With PBE+D3(BJ), we obtain for NbWReS6 (Cm) a lattice constant a of 12.17 Å, a lattice constant b of 3.173 Å, a lattice constant c of 9.464 Å, a density of 6.923 g/cm³, a mean distance to the nearest neighbour of 2.400 Å and a β of the conventional cell of 120.6 °.
Calculations on a sheet of ordered Al<sub>0.25</sub>In<sub>0.75</sub>Se (#1) (4 layers) with PBE0@PBE (remark: doubtful) yield an ionization energy of 6.1 eV.
With DFT (PBEsol), we obtain for a sheet of ordered GaTe<sub>0.5</sub>Se<sub>0.5</sub> (remark: doubtful) an electron affinity of 4.2 eV.
Calculations on a neutral Hf vacancy in Hf2GaSb3 (P-4m2) (24-atom cell) with DFT (PBEsol) yield a density of states within about 0.4 eV of the Fermi level of 0.483 states/eV per atom.